First-principles data

Formula, Symmetry, Method, V/N [A^3/atom]
Au₂AgIn₂Sn, P-4m2, DFT (PBEsol), 22.6